At the GGA-PBEsol level, LuAl2N3 (space group Imm2) shows a lowest q = 0 optical phonon frequency ν_opt (minus sign if imaginary) of 157.3 1/cm, a mean clamped-ion dielectric constant of 5.697 and a long-wavelength index of refraction (isotropic average) of 2.387.
At the GGA-PBEsol level, ScIr2Ga (space group Fm-3m) shows a lowest q = 0 optical phonon frequency ν_opt (minus sign if imaginary) of 155.3 1/cm.
According to r²SCAN, Lu2O2Se (lutetium oxyselenide) (space group P-3m1) (remark: without LO-TO splitting) has a top zone-centre optical mode of 487 1/cm.
At the HISS level, Sr4AgAs (space group P2/m) (at the lattice parameters of Ba4AgAs) shows a density of states N(E) averaged over approximately E_F ± 0.2 eV of 0.551 states/eV per atom.
At the DFT-LDA level, AgAu4Sn (space group F-43m) shows a density of states N(E) averaged over approximately E_F ± 0.2 eV of 0.575 states/eV per atom.
At the GGA-PBEsol level, Cd2HgZnSe4 (space group Cm) ((001) plane strained biaxially by +0.8%) (remark: without LO-TO splitting) shows a top zone-centre optical mode of 205 1/cm.
According to OFR2, CuPd2In (space group Fm-3m) (at the lattice parameters of HfPd2In) has a density of states N(E) averaged over approximately E_F ± 0.2 eV of 0.446 states/eV per atom and an average band velocity magnitude at E_F of 7.636 10⁵ m/s.
At the r²SCAN level, Ta2CrMn2Re (space group C2/m) (remark: doubtful) shows a mean distance d_avg of the 12 nearest atoms from the Re site of 2.700 Å.
According to r²SCAN, MgZn2HgTe4 (space group Pm) has a mean distance d_avg of the 4 nearest atoms from the Zn site of 2.684 Å.
According to DD-r2SCANH, Ba2MgAs2 (space group Cmc21) has a theoretical E_g (direct) of 1.855 eV.
According to HSE, Al4PAs2Sb (space group R3m) (at 1.5 GPa) has a theoretical bandgap of 0.99 eV.
At the HSE level, Li2ZnSiSe2S2 (space group C2) shows a polycrystalline shear wave velocity of 2.564 km s⁻¹ and a Debye temperature from elastic constants of 308.1 K.